[r²SCAN] ScHfRh2 (space group Fm-3m): electrons per atom (filled shells, Sc 3d) = 1.8, band centre from the Fermi level (filled shells, Sc 3d) = -3.01 eV, electrons per atom (filled shells, Hf 5d) = 2.8, band centre from the Fermi level (filled shells, Hf 5d) = -3.25 eV, electrons per atom (filled shells, Rh 4d) = 8.4, band centre from the Fermi level (filled shells, Rh 4d) = -3.30 eV
[r²SCAN] Ca2Sb2O5 (space group Pnma): electrons per atom (filled shells, Sb 5s) = 1.4, band centre from the valence band top (filled shells, Sb 5s) = -6.70 eV, electrons per atom (filled shells, Sb 5p) = 1.7, band centre from the valence band top (filled shells, Sb 5p) = -3.95 eV, electrons per atom (filled shells, O 2p) = 5.2, band centre from the valence band top (filled shells, O 2p) = -3.07 eV
[r²SCAN+rVV10] La6Bi3AsTe2 (space group C2/m): electrons per atom (filled shells, La 5d) = 2.0, electrons per atom (filled shells, La 4f) = 0.2, band centre from the Fermi level (filled shells, La 4f) = -1.91 eV, electrons per atom (filled shells, Bi 6s) = 1.6, band centre from the Fermi level (filled shells, Bi 6s) = -10.74 eV, electrons per atom (filled shells, Bi 6p) = 3.7
[r²SCAN] La4Ni3Sn8 (space group Pmm2): electrons per atom (filled shells, La 5d) = 2.2, band centre from the Fermi level (filled shells, La 5d) = -2.16 eV, electrons per atom (filled shells, La 4f) = 0.2, band centre from the Fermi level (filled shells, La 4f) = -1.43 eV, electrons per atom (filled shells, Ni 3d) = 8.9, band centre from the Fermi level (filled shells, Ni 3d) = -1.90 eV
[r²SCAN] Na2ScInSi4O12 (space group C2): electrons per atom (filled shells, Sc 3d) = 1.2, band centre from the valence band top (filled shells, Sc 3d) = -2.67 eV, electrons per atom (filled shells, In 5s) = 0.5, band centre from the valence band top (filled shells, In 5s) = -5.32 eV, electrons per atom (filled shells, In 5p) = 0.7, band centre from the valence band top (filled shells, In 5p) = -3.55 eV
[r²SCAN] L12 LaSn3: electrons per atom (filled shells, Sn 5p) = 2.4, band centre from the Fermi level (filled shells, Sn 5p) = -2.75 eV
[r²SCAN+rVV10] VTe5 (space group Cmcm): electrons per atom (filled shells, V 3d) = 3.9, band centre from the Fermi level (filled shells, V 3d) = -2.02 eV, electrons per atom (filled shells, Te 5s) = 1.9, band centre from the Fermi level (filled shells, Te 5s) = -11.72 eV, electrons per atom (filled shells, Te 5p) = 4.1, band centre from the Fermi level (filled shells, Te 5p) = -3.43 eV
[r²SCAN] Ba2LaRh4Sb3 (space group P-4m2): electrons per atom (filled shells, Rh 4d) = 8.6, band centre from the Fermi level (filled shells, Rh 4d) = -2.30 eV, electrons per atom (filled shells, Sb 5s) = 1.6, band centre from the Fermi level (filled shells, Sb 5s) = -9.81 eV, electrons per atom (filled shells, Sb 5p) = 3.7, band centre from the Fermi level (filled shells, Sb 5p) = -3.32 eV
[r²SCAN] Y2Ti4In3C3 (space group C2/c): electrons per atom (filled shells, C 2p) = 3.4, band centre from the Fermi level (filled shells, C 2p) = -3.00 eV
[r²SCAN+rVV10] RbAg2AsCl8 (space group P-1): electrons per atom (filled shells, Rb 4p) = 6.0, band centre from the Fermi level (filled shells, Rb 4p) = -9.56 eV, electrons per atom (filled shells, Ag 4d) = 9.6, band centre from the Fermi level (filled shells, Ag 4d) = -3.16 eV, electrons per atom (filled shells, As 4s) = 1.8, band centre from the Fermi level (filled shells, As 4s) = -10.75 eV
[r²SCAN+rVV10] Ba3Pt2Bi4 (space group C2/m): electrons per atom (filled shells, Ba 5p) = 6.0, band centre from the Fermi level (filled shells, Ba 5p) = -13.88 eV, electrons per atom (filled shells, Pt 5d) = 9.3, band centre from the Fermi level (filled shells, Pt 5d) = -2.81 eV, electrons per atom (filled shells, Bi 6s) = 1.8, band centre from the Fermi level (filled shells, Bi 6s) = -11.06 eV
[r²SCAN+U] Cs2VW3O12 (space group R-3m): electrons per atom (filled shells, Cs 5p) = 6.0, band centre from the valence band top (filled shells, Cs 5p) = -7.94 eV, electrons per atom (filled shells, V 3d) = 2.9, band centre from the valence band top (filled shells, V 3d) = -3.82 eV, electrons per atom (filled shells, W 5d) = 3.0, band centre from the valence band top (filled shells, W 5d) = -5.86 eV
[r²SCAN] Zr5Co2In4 (space group Pbam): electrons per atom (filled shells, In 5p) = 2.3, band centre from the Fermi level (filled shells, In 5p) = -2.82 eV
[r²SCAN+rVV10] Ce4UO8S2 (space group R-3m): electrons per atom (filled shells, Ce 5d) = 1.5, band centre from the Fermi level (filled shells, Ce 5d) = -4.40 eV, electrons per atom (filled shells, Ce 4f) = 1.0, band centre from the Fermi level (filled shells, Ce 4f) = -2.00 eV, electrons per atom (filled shells, U 6d) = 1.5, band centre from the Fermi level (filled shells, U 6d) = -5.75 eV
[r²SCAN] Ba2Au3Sn (space group Imm2): electrons per atom (filled shells, Sn 5p) = 3.5, band centre from the Fermi level (filled shells, Sn 5p) = -2.08 eV
[r²SCAN] Ba2SrPd2 (space group Immm): electrons per atom (filled shells, Ba 5p) = 6.0, band centre from the Fermi level (filled shells, Ba 5p) = -14.21 eV, electrons per atom (filled shells, Pd 4d) = 9.7, band centre from the Fermi level (filled shells, Pd 4d) = -2.60 eV
[r²SCAN+rVV10] Tm(OH)2Cl (space group P21/m): electrons per atom (filled shells, Cl 3p) = 5.5, band centre from the valence band top (filled shells, Cl 3p) = -1.48 eV
[r²SCAN] Ti3NbPt12 (space group P4/mmm): electrons per atom (filled shells, Ti 3d) = 2.7, band centre from the Fermi level (filled shells, Ti 3d) = -3.59 eV, electrons per atom (filled shells, Nb 4d) = 4.1, band centre from the Fermi level (filled shells, Nb 4d) = -4.30 eV, electrons per atom (filled shells, Pt 5d) = 8.9, band centre from the Fermi level (filled shells, Pt 5d) = -4.35 eV
[r²SCAN] YRuPtSi2 (space group I-4m2): electrons per atom (filled shells, Y 4d) = 2.1, band centre from the Fermi level (filled shells, Y 4d) = -3.04 eV, electrons per atom (filled shells, Ru 4d) = 7.5, band centre from the Fermi level (filled shells, Ru 4d) = -2.82 eV, electrons per atom (filled shells, Pt 5d) = 8.9, band centre from the Fermi level (filled shells, Pt 5d) = -4.88 eV
[r²SCAN] CdTi(PO4)2 (space group C2/m): electrons per atom (filled shells, O 2p) = 5.0, band centre from the valence band top (filled shells, O 2p) = -3.13 eV
[r²SCAN] Ag5Al3 (space group Pmm2): electrons per atom (filled shells, Ag 4d) = 9.8, band centre from the Fermi level (filled shells, Ag 4d) = -5.48 eV, electrons per atom (filled shells, Al 3p) = 2.5, band centre from the Fermi level (filled shells, Al 3p) = -3.92 eV
[r²SCAN] Cr5Ir6Al (space group Immm): electrons per atom (filled shells, Cr 3d) = 4.9, band centre from the Fermi level (filled shells, Cr 3d) = -2.13 eV, electrons per atom (filled shells, Ir 5d) = 8.0, band centre from the Fermi level (filled shells, Ir 5d) = -3.23 eV, electrons per atom (filled shells, Al 3p) = 2.4, band centre from the Fermi level (filled shells, Al 3p) = -4.33 eV
[r²SCAN] Sr2BiScO6 (space group Fm-3m): electrons per atom (filled shells, Bi 6s) = 0.9, band centre from the valence band top (filled shells, Bi 6s) = -8.47 eV, electrons per atom (filled shells, Bi 6p) = 1.1, band centre from the valence band top (filled shells, Bi 6p) = -4.04 eV, electrons per atom (filled shells, Sc 3d) = 1.3, band centre from the valence band top (filled shells, Sc 3d) = -2.56 eV
[r²SCAN+rVV10] C16H10N4 (space group P-1): electrons per atom (filled shells, C 2p) = 2.7, band centre from the valence band top (filled shells, C 2p) = -5.67 eV, electrons per atom (filled shells, H 1s) = 0.6, band centre from the valence band top (filled shells, H 1s) = -7.07 eV, electrons per atom (filled shells, N 2p) = 3.6, band centre from the valence band top (filled shells, N 2p) = -5.47 eV